Calculations on Ca3MgAl8 (R3m) with DFT (r2SCAN) yield a 3d-projected local density of states at the Fermi level per eV per calcium atom of 0.40 and a 3p-projected local density of states at the Fermi level per eV per aluminum atom of 0.34. Calculations on Mg2VRh3 (P4/mmm) with DFT (r2SCAN) yield a 3d-projected local density of states at the Fermi level per eV per vanadium atom of 1.49 and a 4d-projected local density of states at the Fermi level per eV per rhodium atom of 0.60. With DFT (r2SCAN), we obtain for CmO2 (Fm-3m) a Cm 6d PDOS at EF (states/eV/Cm atom) of 0.036, a Cm 5f PDOS at EF (states/eV/Cm atom) of 0.80 and a 2p-projected local density of states at the Fermi level per eV per oxygen atom of 0.51. Calculations on CoNb3Te8 (P-6m2) with r2SCAN+rVV10 yield a 3d-projected local density of states at the Fermi level per eV per cobalt atom of 1.12, a 4d-projected local density of states at the Fermi level per eV per niobium atom of 0.93, a 5s-projected local density of states at the Fermi level per eV per tellurium atom of 0.010 and a 5p-projected local density of states at the Fermi level per eV per tellurium atom of 0.20.